Simulation summary

crystal & case & method & remark & energy difference per unit area (final minus initial) [meV/Å^2] \\
\hline
1L-HfSe$_2$ on polar 1L-Al$_2$Se$_3$ (α-In$_2$Se$_3$ type) & 1×1 cell on a 1×1 polar layer, mismatch taken up by the polar layer, as its dipole flips from pointing away from HfSe$_2$ to pointing at it & rev-vdW-DF2 & not checked against measurements; rough, as the gap is nearly or fully closed; sensitive to the choice of valence shells & 0.32 \\